Calculated properties

MACE-MPA-0 (machine-learned potential) predicts that TlAgSe2 in #166 has an elastic constant C44 of 23.31 GPa, a Poisson's ratio (Hill average) of 0.341, a longitudinal speed of sound in a polycrystal of 3.146 km/s, a transverse speed of sound in a polycrystal of 1.544 km/s and an elastic Debye temperature of 179.4 K.
GGA-PBEsol gives TaRuBa2O6 in #225 an elastic constant C44 of 80.85 GPa, a largest spin moment on one atom of 0.635 μB, a Poisson's ratio (Hill average) of 0.281, a longitudinal speed of sound in a polycrystal of 6.161 km/s, a transverse speed of sound in a polycrystal of 3.398 km/s and an elastic Debye temperature of 479.2 K.
PET-OMAD-S (machine-learned potential) predicts that Cd3Hg2Se2Te3 in R3m has an elastic constant C44 of 11.69 GPa, a Poisson's ratio (Hill average) of 0.359, a longitudinal speed of sound in a polycrystal of 3.038 km/s, a transverse speed of sound in a polycrystal of 1.425 km/s and an elastic Debye temperature of 150.5 K.
SevenNet-0 (machine-learned potential) gives ordered Nb0.2Ta0.8 in #139 an elastic constant C44 of 5.81 GPa, a Poisson's ratio (Hill average) of 0.473, a longitudinal speed of sound in a polycrystal of 3.746 km/s, a transverse speed of sound in a polycrystal of 0.848 km/s and an elastic Debye temperature of 109.5 K.
SevenNet-0 (machine-learned potential) predicts that BiIn2Ni3 in #187 has an elastic constant C44 of 22.86 GPa, a Poisson's ratio (Hill average) of 0.392, a longitudinal speed of sound in a polycrystal of 3.921 km/s, a transverse speed of sound in a polycrystal of 1.655 km/s and an elastic Debye temperature of 211.3 K.
MACE-MPA-0 (machine-learned potential) predicts that Ta2NbSiC4 in P3m1 has an elastic constant C44 of 28.07 GPa, a Poisson's ratio (Hill average) of 0.384, a longitudinal speed of sound in a polycrystal of 5.124 km/s, a transverse speed of sound in a polycrystal of 2.223 km/s and an elastic Debye temperature of 315.7 K.
PET-OMAD-S+D3(BJ) (machine-learned potential) predicts that ordered K0.5Na0.5CuSe in #164 has an elastic constant C44 of 23.07 GPa, a Poisson's ratio (Hill average) of 0.244, a longitudinal speed of sound in a polycrystal of 4.231 km/s, a transverse speed of sound in a polycrystal of 2.461 km/s and an elastic Debye temperature of 299.8 K.
PET-MAD-S 1.6 (machine-learned potential) predicts that In3Ba2Ge in #166 has an elastic constant C44 of 22.88 GPa, a Poisson's ratio (Hill average) of 0.257, a longitudinal speed of sound in a polycrystal of 3.166 km/s, a transverse speed of sound in a polycrystal of 1.810 km/s and an elastic Debye temperature of 193.4 K.
r²SCAN gives Ag3Ge in Pm-3m an elastic constant C44 of 30.40 GPa, a Poisson's ratio (Hill average) of 0.388, a longitudinal speed of sound in a polycrystal of 3.686 km/s, a transverse speed of sound in a polycrystal of 1.575 km/s and an elastic Debye temperature of 204.7 K.
PET-OMAD-S (machine-learned potential) predicts that AgAuMg2 in #123 has an elastic constant C44 of 53.96 GPa, a Poisson's ratio (Hill average) of 0.325, a longitudinal speed of sound in a polycrystal of 3.726 km/s, a transverse speed of sound in a polycrystal of 1.896 km/s and an elastic Debye temperature of 244.1 K.
PET-OMat-S (machine-learned potential) predicts that Ga4PAs2Sb in I-42m has an elastic constant C44 of 50.06 GPa, a Poisson's ratio (Hill average) of 0.229, a Vickers hardness (empirical estimate) of 5.802 GPa, a longitudinal speed of sound in a polycrystal of 4.705 km/s, a transverse speed of sound in a polycrystal of 2.789 km/s and an elastic Debye temperature of 316.9 K.
GGA-PBEsol gives ZnNi7 in #225 an elastic constant C44 of 142.1 GPa, a largest spin moment on one atom of 0.482 μB, a Poisson's ratio (Hill average) of 0.303, a longitudinal speed of sound in a polycrystal of 6.118 km/s, a transverse speed of sound in a polycrystal of 3.252 km/s and an elastic Debye temperature of 492.5 K.